{"compound": "amorphous SiO2 with 4.1 OH per nm²", "system": "tetrakis(dimethylamido)hafnium adsorbed on a full inhibitor layer of (3-aminopropyl)triethoxysilane (bound by APTES + H* → SiC7H18NO2* + C2H6O; 1.4 per nm²), 1.45 nm² cell", "method": "HSE06-D3(BJ)//r2SCAN+rVV10", "remark": "not checked against measurements; one patch of a glass that a learned potential made; the slab has a lower form", "molecular adsorption energy, E(surface + molecule) − E(surface) − E(molecule) [eV]": -0.72}
{"compound": "bare (110) face of molybdenum", "system": "reaction Hhfac → hfac* + H* (by O-H scission; Hhfac = hexafluoroacetylacetone (enol)), lateral cell area 1.12 nm², under 10 Pa of gas", "method": "transition-state theory on r2SCAN+rVV10", "remark": "this method missed its lab check on sticking probabilities; a lower path may exist; with estimated vibrations", "log10(ν / s⁻¹) of the reaction out of the adsorbed state at 250 °C": 13.6, "log10 of the rate constant from the adsorbed state in s⁻¹ at 250 °C": 5.7}
{"compound": "amorphous In-Ga-Zn oxide (In:Ga:Zn = 1:1:2)", "system": "O atom (bonded to 1 In and 2 Zn; 3.55 Å from the defect) at interstitial H (charge -1; as a hydroxyl; nearest metals In at 2.5 Å, In at 2.6 Å, Zn at 2.6 Å, Zn at 2.8 Å and In at 2.9 Å)", "method": "LAK on r2SCAN geometries", "remark": "such values missed their lab check; a learned potential made the glass; metals trap two of the electrons, and in HSE06 such forms are almost never as stable as charge +1", "¹⁷O NMR quadrupolar coupling parameter C_Q [MHz]": -1.75}
{"compound": "3C-SiC", "space_group": "F-43m", "system": "Nb on C's site, charge +3, Nb relaxed off the site, like an interstitial beside a vacancy", "method": "HSE06", "Nb self-force constant along the softest principal axis [eV/Å²]": 25.9, "Nb self-force constant in the principal direction of intermediate stiffness [eV/Å²]": 38.4, "Nb self-force constant along the stiffest principal axis [eV/Å²]": 38.4}
{"compound": "the gas-phase ion-pair formation e⁻ + (CF3CO)2O → CF3C(O)OC(O)CF2⁺ (rearranged) + F⁻ + e⁻", "system": "parent molecule: trifluoroacetic anhydride", "method": "r2SCAN-D4//ωB97X-D3(BJ)", "remark": "not checked against measurements", "thermodynamic threshold energy at 0 K [eV]": 9.59}
{"compound": "gas-phase dissociative electron attachment e⁻ + Mo(NCMe)2 → Mo(NCMe)⁻ + MeCN", "system": "NCMe: acetonitrile", "method": "PBE0-D3(BJ)//ωB97X-D3(BJ)", "remark": "not checked against measurements; a ground state's spin is unsure", "thermodynamic threshold energy at 0 K [eV]": -0.42}
{"compound": "otherwise H-terminated Si(001)-(2×1)", "system": "reaction SiH2Cl* + H* → SiH2* + HCl(g) (elimination from an adsorbed fragment; the group's Cl leaves with the other site's H, and its Si atom bonds to that site) at neighbouring atoms of two dimers in one row (Si-SiH2Cl and Si-H), slab model with a 2.36 nm² lateral cell", "method": "RPBE//r2SCAN+rVV10", "remark": "not checked against measurements", "ΔE‡ (from the start of the path) [eV]": 2.67, "reverse activation barrier measured from the adsorbed final state [eV]": 0.96, "overall energy barrier including desorption (largest rise from any state to a later one) [eV]": 2.76}
{"compound": "hydroxylated (-111) face of monoclinic-phase HfO2 bearing 2.3 terminal and 2.3 bridging OH groups per square nanometer", "system": "surface Hf atom (bonded to 6 O, and to F of the adsorbate; 1.9 Å below the adsorbate-free surface's top heavy atom) beside intact adsorbed HF, 0.76 nm⁻² coverage", "method": "PBEsol ΔSCF on r2SCAN+rVV10 geometries", "remark": "its lab check passed, but had no case like this; at best metastable, as a reacted form is lower; less sure for a transition metal in a compound", "Hf 4f7/2 core-level shift with respect to the substrate line [eV]": 0.29}
{"compound": "Al atom inserted into amorphous SiO2", "system": "charge state +2, EF at midgap, averaged over the lowest-energy site of each cell", "method": "r2SCAN", "remark": "not checked against measurements; a learned potential made the glass; charge or spin leaves the guest in some cells", "solution energy with bulk aluminum as the reference state [eV]": 2.52, "solution energy relative to a free Al atom [eV]": -1.06}
{"compound": "gas-phase reaction IrCp(chd) + H2 → IrH(chd) + CpH", "system": "chd: 1,3-cyclohexadiene", "method": "transition-state theory on ωB97M-V//PBE0-D3(BJ)", "remark": "not checked against measurements; the saddle lies below the separated products; oxidative addition wasn't searched", "log10 of the pseudo-first-order rate constant in s⁻¹ at 100 Pa of co-reactant and 200 °C": -17.0, "log10 of the pseudo-first-order rate constant in s⁻¹ at 100 Pa of co-reactant and 300 °C": -12.2, "log10 of the pseudo-first-order rate constant in s⁻¹ at 100 Pa of co-reactant and 400 °C": -8.9}
{"compound": "ZrO2 (Pca2₁) doped with Ti at 12.5% of the cation sublattice", "system": "cell relaxed to zero stress, single Zr28Ti4O64 SQS, lowest-energy polarization inversion path found with no imposed uniformity, 32 f.u.", "method": "r2SCAN+rVV10", "remark": "not checked against measurements", "polarization switching barrier [meV per formula unit]": 16.4}
{"compound": "gas-phase ion-pair formation e⁻ + iPrCp → C5H4⁻ (SMILES [C]1C=CC=C1) + iPr⁺ + e⁻", "system": "parent molecule: isopropylcyclopentadienyl radical", "method": "CCSD(T)//ωB97X-D3(BJ)", "remark": "not checked against measurements", "thermodynamic threshold energy at 0 K [eV]": 10.04}
{"compound": "amorphous oxide with a metal composition of In:Ga:Zn = 4:1:1", "system": "In atom (bonded to 5 O at 2.04 to 2.30 Å), defect-free quenched configuration #2", "method": "r2SCAN with semicore states", "remark": "such values missed their lab check, which had only other elements; a learned potential made the glass", "indium-115 quadrupolar coupling C_Q [MHz]": 374}
{"compound": "bare Ru(0001)", "system": "reaction Ru(tmm)(CO)3 → C7H5O3Ru* + H* (by C-H scission; Ru(tmm)(CO)3 = tricarbonyl(trimethylenemethane)ruthenium) at a full inhibitor layer of bis(dimethylamino)dimethylsilane (bound by SiMe2(NMe2)2 → SiC6H17N2* + ½ H2; 1.9 per nm²), 1.57 nm² cell", "method": "optB88-vdW//r2SCAN+rVV10", "remark": "not checked against measurements; an unconfirmed saddle; the inhibitors move aside, over an unknown barrier", "TS energy relative to separated reactants [eV]": 0.60, "activation barrier from the adsorbed state [eV]": 1.23, "transition-state destabilization by the inhibitor (positive if raised), inhibited minus uninhibited surface at their respective best sites [eV]": 3.33}
{"compound": "ruthenium aluminide(100) slab", "space_group": "Pm-3m, no. 221", "system": "outer planes as cut: Ru/Al/Ru/Al at depths of 0.0/1.5/3.0/4.5 Å", "method": "RPBE//rev-vdW-DF2", "remark": "not checked against measurements", "work function [eV]": 4.08}
{"compound": "MoNCl4 adsorbed on Mo/N-terminated β-Mo2N(001)", "method": "r2SCAN+rVV10//rev-vdW-DF2", "remark": "the same calculation in rev-vdW-DF2 missed its lab check; some starts fell apart, so it may be short-lived", "formation energy taking Mo(s), HCl(g), NH3(g) and H2(g) as the reference states [eV]": -6.40}
{"compound": "amorphous InGaZnO4 (quenching rate = 270 K/ps) with one O atom replaced by F", "method": "HSE06", "remark": "a learned potential made the glass; not checked against measurements; the sites that gave a value needn't be typical", "width (standard deviation) of the distribution over sites of V_O filling energies (from half a molecule of F2, charge going from 0 to +1, EF = E_CBM) [eV]": 0.40, "width (standard deviation) of the distribution over sites of V_O filling energies (from half a molecule of F2, charge going from +2 to +1, EF = E_CBM) [eV]": 0.56}
{"compound": "CH2OH adsorbed on Al/Sc-terminated Al3Sc(111)", "method": "optB88-vdW//rev-vdW-DF2", "remark": "the same calculation in rev-vdW-DF2 missed its lab check", "E_f [CH4(g)/H2O(g)/H2(g) reference] [eV]": 0.79}
{"compound": "oxygen vacancy near the interface of germanium (001) with GeO2", "system": "Δz = 0.8 Å into Ge from interface 2, site with coordination 2 (all Ge)", "method": "HISS", "remark": "one site in one model; one charge is only metastable; not converged with the cell's size; the same calculation in HSE06 missed its lab check", "(0/-1) charge transition level above the Ge VBM [eV]": 1.12, "(-1/-2) charge transition level above the Ge VBM [eV]": 1.24}
{"compound": "the reaction CH3OH* → CH2OH* + H* on Ir(111) precovered with 3.9 F per nm²", "system": "1.03 nm² cell", "method": "optB88-vdW//rev-vdW-DF2", "remark": "the same calculation in rev-vdW-DF2 missed its lab check on clean surfaces' barriers", "intrinsic activation energy of the surface step, from the adsorbed reactant [eV]": 0.91, "reverse reaction barrier with respect to separately adsorbed products [eV]": 0.86, "change in transition-state energy from the clean surface, with both energies relative to the gas [eV]": -0.76}
{"compound": "hydrolytic cleavage of the gallium–nitrogen bond of the GaN model compound GaCl2(H2O)-NH2 by H3O⁺ in aqueous acid", "system": "explicit solvation by 3 extra waters, 1 molar etchant, hydrolytic mechanism", "method": "LC-ωPBE-D3(BJ)/SMD//B3LYP-D4", "remark": "this method missed its lab check; includes the metal's uptake of water; the metal may hold too few waters", "ΔGRC relative to isolated reactants (T = 25 °C) [kJ/mol]": 15.2, "Gibbs energy of the transition state relative to the separated reactants (Ga-N breaks and H transfer, 25 °C) [kJ/mol]": 64.2, "Gibbs free energy change from the separated reactants to the product complex at 25 °C [kJ/mol]": 3.4}
{"compound": "EtCpH adsorbed on Si-terminated NiSi2(111)", "system": "EtCpH: 1-ethylcyclopentadiene", "method": "rev-vdW-DF2", "adsorption zero-point energy difference, adsorbed minus free state [eV]": 0.04, "net atoms-in-molecules (AIM) charge of the adsorbate [e]": -0.96, "adsorption-induced work function shift Δφ for a surface area of 1.15 nm² per adsorbate [eV]": -0.51, "highest harmonic vibrational frequency of the adsorbate [1/cm]": 3093}
{"compound": "zinc-blende gallium antimonide", "system": "Zr-on-Ga substitution", "method": "HSE06", "remark": "an unsure finite-size correction; this method missed its lab check on levels", "0–0 transition energy for electron capture starting from charge state +1 [eV]": 0.53, "reorganisation energy λ for electron capture by a centre of charge +1 [eV]": 0.06, "vertical emission energy for radiative electron capture by the +1 state [eV]": 0.47, "photoluminescence linewidth at 300 K for recombination of a conduction-band electron with the defect in charge state +1 [eV]": 0.13}
{"compound": "zircon-type hafnium silicate", "system": "B-on-Si substitution neighboring a F-on-O substitution, Cs geometry, charge q = 0", "method": "RPBE at r2SCAN's lattice", "⟨d(B–O)⟩ over 3 O neighbors of the defect B [Å]": 1.400, "d_min(F–Hf) at the defect [Å]": 2.093}